Calculations on Li<sub>3</sub>Mn<sub>4</sub>O<sub>8</sub> in R-3m with r2SCAN+U yield a calculated bandgap of 0.43 eV.